Computed values

- Al5P3AsSb (space group R3m, rhombohedral): PET-OMat-S (machine-learned potential) lowest optical phonon frequency at Γ (imaginary shown as negative) 44.22 cm^-1
- Rb2TiCl6 (space group R-3, rhombohedral), on the lattice of Rb2ZrCl6: GGA-PBEsol lowest optical phonon frequency at Γ (imaginary shown as negative) 21.83 cm^-1, average high-frequency dielectric constant 3.192, directionally averaged long-wavelength refractive index 1.786, birefringence Δn (ne − no) 0.001
- Y2ZnGeN4 (space group I-4, tetragonal), on the lattice of Sc2ZnGeN4: HSE lowest optical phonon frequency at Γ (imaginary shown as negative) 117.5 cm^-1
- Y6C3Se2S (space group C2/m, monoclinic), +1% biaxial strain in the (001) plane: GGA-PBEsol lowest optical phonon frequency at Γ (imaginary shown as negative) 120.7 cm^-1
- CsRbLi3I5 (space group Cm, monoclinic): PET-OMat-S+D3(BJ) (machine-learned potential) lowest optical phonon frequency at Γ (imaginary shown as negative) 28.38 cm^-1
- MgHfPtZn (space group F-43m, cubic), +1.5% biaxial strain in the (001) plane, other dimensions held: HSE lowest optical phonon frequency at Γ (imaginary shown as negative) 82.61 cm^-1
- BaSrPtGa (space group R3m, rhombohedral): MACE-MPA-0 (machine-learned potential) lowest optical phonon frequency at Γ (imaginary shown as negative) 56.18 cm^-1
- VTiB2 (space group Amm2), at 10 GPa: HSE lowest optical phonon frequency at Γ (imaginary shown as negative) 329.6 cm^-1
- BeZn3O4 (space group P-4m2, tetragonal): MACE-MPA-0+D3(BJ) (machine-learned potential) lowest optical phonon frequency at Γ (imaginary shown as negative) 87.28 cm^-1
- Ba2Pt2Zn (space group R-3m), on the lattice of Ba2Rh2Zn: r²SCAN lowest optical phonon frequency at Γ (imaginary shown as negative) 44.55 cm^-1
- Cd3HgS3Te (space group R3m): Stillinger-Weber (force field) lowest optical phonon frequency at Γ (imaginary shown as negative) 85.61 cm^-1
- Ti4Ga3Hg (space group I4/mmm, tetragonal): GGA-PBEsol lowest optical phonon frequency at Γ (imaginary shown as negative) 86.52 cm^-1